| Formula | Space group | Functional | −ε_1/ε_2 at 633 nm | 633 nm reflectivity [%] | avg. imaginary dielectric constant from band-to-band transitions (800–2500 nm) | Average C_abs/V of a small sphere in water (λ = 700–1350 nm) [μm² per μm³] | Average C_abs/V of a small sphere in water (λ = 400–700 nm) [μm² per μm³] |
|---|---|---|---|---|---|---|---|
| SnV2O6 (tin vanadium oxide) | P-31m | r2SCAN meta-GGA | 0.00 | 13 | 11.1 | 12.4 | 3.0 |